First-principles data

Calculations on stage-1 LiC6 (no grain boundaries, completely diffuse surface scattering, orientation average) with r2SCAN + a Boltzmann size-effect model (remark: not checked against measurements; its bulk resistivity comes from a calculation that missed its lab check) yield an electrical resistivity at T = 295 K for a square cross-section interconnect line with 5 nm width of 53.9 μΩ cm, an electrical resistivity at T = 295 K for a square cross-section interconnect line with 10 nm width of 30.8 μΩ cm, an electrical resistivity at T = 295 K for a square cross-section interconnect line with 20 nm width of 18.8 μΩ cm and an electrical resistivity at T = 295 K for a square cross-section interconnect line with 50 nm width of 11.3 μΩ cm.

Calculations on YRu2Si2 (space group I4/mmm, No. 139) ((100) surface orientation, [010] transport direction, no grain boundaries, purely diffuse surface scattering) with r2SCAN + a Boltzmann size-effect model (remark: not checked against measurements; its bulk resistivity comes from a calculation that missed its lab check) yield an electrical resistivity at T = 295 K for a square cross-section interconnect line with 5 nm width of 58.6 μΩ cm, an electrical resistivity at T = 295 K for a square cross-section interconnect line with 10 nm width of 37.7 μΩ cm and an electrical resistivity at T = 295 K for a square cross-section interconnect line with 20 nm width of 27.4 μΩ cm.

With r2SCAN + a Boltzmann size-effect model, we obtain for Al2NiSc (space group Cmcm) ((100) top surface, current along [001], single crystal with fully diffuse surfaces) (remark: not checked against measurements; its bulk resistivity comes from a calculation that missed its lab check) an electrical resistivity at T = 295 K for a square cross-section interconnect line with 5 nm width of 69.1 μΩ cm, an electrical resistivity at T = 295 K for a square cross-section interconnect line with 10 nm width of 47.6 μΩ cm and an electrical resistivity at T = 295 K for a square cross-section interconnect line with 20 nm width of 36.1 μΩ cm.

With r2SCAN + a Boltzmann size-effect model, we obtain for Ni3Sn (space group Pmmn, No. 59) (top-surface normal (010), J in the surface plane, J ⊥ [100], single crystal, p = 0, b > a setting) (remark: not checked against measurements; its bulk resistivity comes from a calculation that missed its lab check) an electrical resistivity at T = 295 K for a square cross-section interconnect line with 5 nm width of 28.8 μΩ cm, an electrical resistivity at T = 295 K for a square cross-section interconnect line with 10 nm width of 17.8 μΩ cm and an electrical resistivity at T = 295 K for a square cross-section interconnect line with 20 nm width of 12.3 μΩ cm.

Calculations on cubic Laves phase ZrMo2 (J ⟂ [110] within the (001) surface plane, single crystal, Fuchs-Sondheimer-type diffuse surfaces with p = 0) with r2SCAN + a Boltzmann size-effect model (remark: not checked against measurements; its bulk resistivity comes from a calculation that missed its lab check) yield an electrical resistivity at T = 295 K for a square cross-section interconnect line with 5 nm width of 33.1 μΩ cm, an electrical resistivity at T = 295 K for a square cross-section interconnect line with 10 nm width of 23.3 μΩ cm and an electrical resistivity at T = 295 K for a square cross-section interconnect line with 20 nm width of 18.1 μΩ cm.

Calculations on 211 MAX phase vanadium aluminium carbide (J ⟂ [-12-10] within the (10-11) surface plane, single crystal, Fuchs-Sondheimer-type diffuse surfaces with p = 0) with r2SCAN + a Boltzmann size-effect model (remark: not checked against measurements; its bulk resistivity comes from a calculation that missed its lab check) yield an electrical resistivity at T = 295 K for a square cross-section interconnect line with 5 nm width of 130 μΩ cm, an electrical resistivity at T = 295 K for a square cross-section interconnect line with 10 nm width of 94.3 μΩ cm and an electrical resistivity at T = 295 K for a square cross-section interconnect line with 20 nm width of 76.1 μΩ cm.

With r2SCAN + a Boltzmann size-effect model, we obtain for ZrCo2Si2 (space group I4/mmm, No. 139) (J ⟂ [010] within the (101) surface plane, single crystal, Fuchs-Sondheimer-type diffuse surfaces with p = 0) (remark: not checked against measurements; its bulk resistivity comes from a calculation that missed its lab check) an electrical resistivity at T = 295 K for a square cross-section interconnect line with 5 nm width of 24.9 μΩ cm, an electrical resistivity at T = 295 K for a square cross-section interconnect line with 10 nm width of 16.6 μΩ cm and an electrical resistivity at T = 295 K for a square cross-section interconnect line with 20 nm width of 12.6 μΩ cm.

Calculations on rhodium monosilicide (space group Pnma, No. 62) ((110) surface orientation, [1-10] transport direction, no grain boundaries, purely diffuse surface scattering) with r2SCAN + a Boltzmann size-effect model (remark: not checked against measurements; its bulk resistivity comes from a calculation that missed its lab check) yield an electrical resistivity at T = 295 K for a square cross-section interconnect line with 5 nm width of 447 μΩ cm, an electrical resistivity at T = 295 K for a square cross-section interconnect line with 10 nm width of 314 μΩ cm and an electrical resistivity at T = 295 K for a square cross-section interconnect line with 20 nm width of 250 μΩ cm.

With r2SCAN with spin–orbit coupling + a Boltzmann size-effect model, we obtain for Heusler AgAuZn2 (no grain boundaries, completely diffuse surface scattering, orientation average) (remark: not checked against measurements; its bulk resistivity comes from a calculation that missed its lab check) an electrical resistivity at T = 295 K for a square cross-section interconnect line with 5 nm width of 23.9 μΩ cm, an electrical resistivity at T = 295 K for a square cross-section interconnect line with 10 nm width of 15.4 μΩ cm, an electrical resistivity at T = 295 K for a square cross-section interconnect line with 20 nm width of 11.1 μΩ cm and an electrical resistivity at T = 295 K for a square cross-section interconnect line with 50 nm width of 8.61 μΩ cm.

With r2SCAN + a Boltzmann size-effect model, we obtain for Mg (space group I4/mmm) ((110) top surface, current along [1-11], single crystal with fully diffuse surfaces) (remark: not checked against measurements; in this method it relaxed into a higher symmetry; the lattice has imaginary phonons at 295 K in one or more functionals) an electrical resistivity at T = 295 K for a square cross-section interconnect line with 5 nm width of 19.0 μΩ cm, an electrical resistivity at T = 295 K for a square cross-section interconnect line with 10 nm width of 11.2 μΩ cm and an electrical resistivity at T = 295 K for a square cross-section interconnect line with 20 nm width of 7.18 μΩ cm.

Calculations on L10 TiGa (space group P4/mmm, No. 123) (J ⟂ [1-10] within the (111) surface plane, single crystal, Fuchs-Sondheimer-type diffuse surfaces with p = 0) with r2SCAN + a Boltzmann size-effect model (remark: not checked against measurements; its bulk resistivity comes from a calculation that missed its lab check) yield an electrical resistivity at T = 295 K for a square cross-section interconnect line with 5 nm width of 49.5 μΩ cm, an electrical resistivity at T = 295 K for a square cross-section interconnect line with 10 nm width of 35.8 μΩ cm and an electrical resistivity at T = 295 K for a square cross-section interconnect line with 20 nm width of 28.7 μΩ cm.

With r2SCAN + a Boltzmann size-effect model, we obtain for C54-titanium disilicide ((010) top surface, current along [100], single crystal, fully diffuse surfaces, axes chosen so that a < b < c) (remark: not checked against measurements; its bulk resistivity comes from a calculation that missed its lab check) an electrical resistivity at T = 295 K for a square cross-section interconnect line with 5 nm width of 29.0 μΩ cm, an electrical resistivity at T = 295 K for a square cross-section interconnect line with 10 nm width of 19.9 μΩ cm and an electrical resistivity at T = 295 K for a square cross-section interconnect line with 20 nm width of 15.0 μΩ cm.

With PBEsol + a Boltzmann size-effect model, we obtain for B2 PdCu (no grain boundaries, completely diffuse surface scattering, orientation average) (remark: not checked against measurements; its bulk resistivity comes from a calculation that missed its lab check) an electrical resistivity at T = 295 K for a square cross-section interconnect line with 5 nm width of 22.4 μΩ cm, an electrical resistivity at T = 295 K for a square cross-section interconnect line with 10 nm width of 13.6 μΩ cm, an electrical resistivity at T = 295 K for a square cross-section interconnect line with 20 nm width of 9.02 μΩ cm and an electrical resistivity at T = 295 K for a square cross-section interconnect line with 50 nm width of 6.19 μΩ cm.

With r2SCAN + a Boltzmann size-effect model, we obtain for Li2AgSn (space group F-43m, No. 216) ((111) surface orientation, [10-1] transport direction, no grain boundaries, purely diffuse surface scattering) (remark: not checked against measurements; its bulk resistivity comes from a calculation that missed its lab check) an electrical resistivity at T = 295 K for a square cross-section interconnect line with 5 nm width of 34.1 μΩ cm, an electrical resistivity at T = 295 K for a square cross-section interconnect line with 10 nm width of 21.4 μΩ cm and an electrical resistivity at T = 295 K for a square cross-section interconnect line with 20 nm width of 14.9 μΩ cm.

Calculations on CrB-type nickel monoboride ((101) surface orientation, [10-1] transport direction, no grain boundaries, purely diffuse surface scattering) with r2SCAN + a Boltzmann size-effect model (remark: not checked against measurements; its bulk resistivity comes from a calculation that missed its lab check) yield an electrical resistivity at T = 295 K for a square cross-section interconnect line with 5 nm width of 26.9 μΩ cm, an electrical resistivity at T = 295 K for a square cross-section interconnect line with 10 nm width of 18.6 μΩ cm and an electrical resistivity at T = 295 K for a square cross-section interconnect line with 20 nm width of 14.2 μΩ cm.

With r2SCAN + a Boltzmann size-effect model, we obtain for gamma titanium monoaluminide (J ⟂ [1-10] within the (111) surface plane, single crystal, Fuchs-Sondheimer-type diffuse surfaces with p = 0) (remark: not checked against measurements; its bulk resistivity comes from a calculation that missed its lab check) an electrical resistivity at T = 295 K for a square cross-section interconnect line with 5 nm width of 45.1 μΩ cm, an electrical resistivity at T = 295 K for a square cross-section interconnect line with 10 nm width of 33.5 μΩ cm and an electrical resistivity at T = 295 K for a square cross-section interconnect line with 20 nm width of 27.5 μΩ cm.

With r2SCAN + a Boltzmann size-effect model, we obtain for LiNi2Si (space group Fm-3m, No. 225) ((110) surface orientation, [1-10] transport direction, no grain boundaries, purely diffuse surface scattering) (remark: not checked against measurements; its bulk resistivity comes from a calculation that missed its lab check) an electrical resistivity at T = 295 K for a square cross-section interconnect line with 5 nm width of 20.7 μΩ cm, an electrical resistivity at T = 295 K for a square cross-section interconnect line with 10 nm width of 13.6 μΩ cm and an electrical resistivity at T = 295 K for a square cross-section interconnect line with 20 nm width of 9.95 μΩ cm.

With PBEsol + a Boltzmann size-effect model, we obtain for LiPd (space group P-6m2, No. 187) (no grain boundaries, completely diffuse surface scattering, orientation average) (remark: not checked against measurements; its bulk resistivity comes from a calculation that missed its lab check) an electrical resistivity at T = 295 K for a square cross-section interconnect line with 5 nm width of 38.5 μΩ cm, an electrical resistivity at T = 295 K for a square cross-section interconnect line with 10 nm width of 21.8 μΩ cm, an electrical resistivity at T = 295 K for a square cross-section interconnect line with 20 nm width of 13.3 μΩ cm and an electrical resistivity at T = 295 K for a square cross-section interconnect line with 50 nm width of 8.07 μΩ cm.

Calculations on niobium tin carbide MAX phase (space group P6_3/mmc, No. 194) (no grain boundaries, completely diffuse surface scattering, orientation average) with RPBE + a Boltzmann size-effect model (remark: not checked against measurements; its bulk resistivity comes from a calculation that missed its lab check) yield an electrical resistivity at T = 295 K for a square cross-section interconnect line with 5 nm width of 43.9 μΩ cm, an electrical resistivity at T = 295 K for a square cross-section interconnect line with 10 nm width of 31.0 μΩ cm, an electrical resistivity at T = 295 K for a square cross-section interconnect line with 20 nm width of 24.6 μΩ cm and an electrical resistivity at T = 295 K for a square cross-section interconnect line with 50 nm width of 21.0 μΩ cm.

Calculations on CrB-type vanadium monoboride ((011) surface orientation, [100] transport direction, no grain boundaries, purely diffuse surface scattering) with r2SCAN + a Boltzmann size-effect model (remark: not checked against measurements; its bulk resistivity comes from a calculation that missed its lab check) yield an electrical resistivity at T = 295 K for a square cross-section interconnect line with 5 nm width of 55.3 μΩ cm, an electrical resistivity at T = 295 K for a square cross-section interconnect line with 10 nm width of 34.3 μΩ cm and an electrical resistivity at T = 295 K for a square cross-section interconnect line with 20 nm width of 23.5 μΩ cm.

Calculations on ZrSi2 (space group Cmcm) ((100) top surface, current in that plane and perpendicular to [001], single crystal with fully diffuse surfaces) with r2SCAN + a Boltzmann size-effect model (remark: not checked against measurements; its bulk resistivity comes from a calculation that missed its lab check) yield an electrical resistivity at T = 295 K for a square cross-section interconnect line with 5 nm width of 121 μΩ cm, an electrical resistivity at T = 295 K for a square cross-section interconnect line with 10 nm width of 77.4 μΩ cm and an electrical resistivity at T = 295 K for a square cross-section interconnect line with 20 nm width of 55.0 μΩ cm.

Calculations on ε-NiIn (space group P6/mmm) ((10-11) top surface, current in that plane and perpendicular to [-12-10], single crystal with fully diffuse surfaces) with r2SCAN + a Boltzmann size-effect model (remark: not checked against measurements; its bulk resistivity comes from a calculation that missed its lab check) yield an electrical resistivity at T = 295 K for a square cross-section interconnect line with 5 nm width of 59.1 μΩ cm, an electrical resistivity at T = 295 K for a square cross-section interconnect line with 10 nm width of 35.9 μΩ cm and an electrical resistivity at T = 295 K for a square cross-section interconnect line with 20 nm width of 24.3 μΩ cm.

Calculations on MgAg2In (space group Fm-3m, No. 225) (no grain boundaries, completely diffuse surface scattering, orientation average) with PBEsol + a Boltzmann size-effect model (remark: not checked against measurements; its bulk resistivity comes from a calculation that missed its lab check; the lattice has imaginary phonons at 295 K in one or more functionals) yield an electrical resistivity at T = 295 K for a square cross-section interconnect line with 5 nm width of 29.6 μΩ cm, an electrical resistivity at T = 295 K for a square cross-section interconnect line with 10 nm width of 18.1 μΩ cm, an electrical resistivity at T = 295 K for a square cross-section interconnect line with 20 nm width of 12.2 μΩ cm and an electrical resistivity at T = 295 K for a square cross-section interconnect line with 50 nm width of 8.60 μΩ cm.

With r2SCAN + a Boltzmann size-effect model, we obtain for AlB2-type vanadium diboride (space group P6/mmm, No. 191) (J ⟂ [-12-10] within the (10-11) surface plane, single crystal, Fuchs-Sondheimer-type diffuse surfaces with p = 0) (remark: not checked against measurements; its bulk resistivity comes from a calculation that missed its lab check) an electrical resistivity at T = 295 K for a square cross-section interconnect line with 5 nm width of 19.7 μΩ cm, an electrical resistivity at T = 295 K for a square cross-section interconnect line with 10 nm width of 13.5 μΩ cm and an electrical resistivity at T = 295 K for a square cross-section interconnect line with 20 nm width of 10.3 μΩ cm.

With r2SCAN + a Boltzmann size-effect model, we obtain for LaPt (space group Cmcm, No. 63) (J ⟂ [1-10] within the (111) surface plane, single crystal, Fuchs-Sondheimer-type diffuse surfaces with p = 0) (remark: not checked against measurements; its bulk resistivity comes from a calculation that missed its lab check) an electrical resistivity at T = 295 K for a square cross-section interconnect line with 5 nm width of 36.8 μΩ cm, an electrical resistivity at T = 295 K for a square cross-section interconnect line with 10 nm width of 26.3 μΩ cm and an electrical resistivity at T = 295 K for a square cross-section interconnect line with 20 nm width of 21.2 μΩ cm.

Calculations on Pd2B (space group Pnnm, No. 58) ((001) surface orientation, [100] transport direction, no grain boundaries, purely diffuse surface scattering) with r2SCAN + a Boltzmann size-effect model (remark: not checked against measurements; its bulk resistivity comes from a calculation that missed its lab check) yield an electrical resistivity at T = 295 K for a square cross-section interconnect line with 5 nm width of 38.6 μΩ cm, an electrical resistivity at T = 295 K for a square cross-section interconnect line with 10 nm width of 23.6 μΩ cm and an electrical resistivity at T = 295 K for a square cross-section interconnect line with 20 nm width of 16.2 μΩ cm.

With r2SCAN + a Boltzmann size-effect model, we obtain for Cu (space group Fm-3m) ((001) top surface, current along [110], single crystal with fully diffuse surfaces) (remark: not checked against measurements) an electrical resistivity at T = 295 K for a square cross-section interconnect line with 5 nm width of 10.8 μΩ cm, an electrical resistivity at T = 295 K for a square cross-section interconnect line with 10 nm width of 6.51 μΩ cm and an electrical resistivity at T = 295 K for a square cross-section interconnect line with 20 nm width of 4.23 μΩ cm.

Calculations on LuRu (space group Pm-3m, No. 221) (J ⟂ [10-1] within the (111) surface plane, single crystal, Fuchs-Sondheimer-type diffuse surfaces with p = 0) with r2SCAN + a Boltzmann size-effect model (remark: not checked against measurements; its bulk resistivity comes from a calculation that missed its lab check) yield an electrical resistivity at T = 295 K for a square cross-section interconnect line with 5 nm width of 23.2 μΩ cm, an electrical resistivity at T = 295 K for a square cross-section interconnect line with 10 nm width of 14.9 μΩ cm and an electrical resistivity at T = 295 K for a square cross-section interconnect line with 20 nm width of 10.8 μΩ cm.

With RPBE + a Boltzmann size-effect model, we obtain for Cu2Sb (space group P4/nmm) (averaged over orientations, single crystal with fully diffuse surfaces) (remark: not checked against measurements; its bulk resistivity comes from a calculation that missed its lab check) an electrical resistivity at T = 295 K for a square cross-section interconnect line with 5 nm width of 34.7 μΩ cm, an electrical resistivity at T = 295 K for a square cross-section interconnect line with 10 nm width of 23.3 μΩ cm, an electrical resistivity at T = 295 K for a square cross-section interconnect line with 20 nm width of 17.5 μΩ cm and an electrical resistivity at T = 295 K for a square cross-section interconnect line with 50 nm width of 14.2 μΩ cm.

Calculations on B2 RhAl (space group Pm-3m) ((001) top surface, current in that plane and perpendicular to [100], single crystal with fully diffuse surfaces) with r2SCAN + a Boltzmann size-effect model (remark: not checked against measurements; its bulk resistivity comes from a calculation that missed its lab check) yield an electrical resistivity at T = 295 K for a square cross-section interconnect line with 5 nm width of 54.9 μΩ cm, an electrical resistivity at T = 295 K for a square cross-section interconnect line with 10 nm width of 30.1 μΩ cm and an electrical resistivity at T = 295 K for a square cross-section interconnect line with 20 nm width of 17.4 μΩ cm.

Calculations on PtIn2 (space group Fm-3m) (averaged over orientations, single crystal with fully diffuse surfaces) with RPBE + a Boltzmann size-effect model (remark: not checked against measurements; its bulk resistivity comes from a calculation that missed its lab check) yield an electrical resistivity at T = 295 K for a square cross-section interconnect line with 5 nm width of 26.2 μΩ cm, an electrical resistivity at T = 295 K for a square cross-section interconnect line with 10 nm width of 16.5 μΩ cm, an electrical resistivity at T = 295 K for a square cross-section interconnect line with 20 nm width of 11.6 μΩ cm and an electrical resistivity at T = 295 K for a square cross-section interconnect line with 50 nm width of 8.71 μΩ cm.

With r2SCAN + a Boltzmann size-effect model, we obtain for LaPd (space group Cmcm, No. 63) (J ⟂ [001] within the (110) surface plane, single crystal, Fuchs-Sondheimer-type diffuse surfaces with p = 0) (remark: not checked against measurements; its bulk resistivity comes from a calculation that missed its lab check) an electrical resistivity at T = 295 K for a square cross-section interconnect line with 5 nm width of 67.7 μΩ cm, an electrical resistivity at T = 295 K for a square cross-section interconnect line with 10 nm width of 47.6 μΩ cm and an electrical resistivity at T = 295 K for a square cross-section interconnect line with 20 nm width of 38.0 μΩ cm.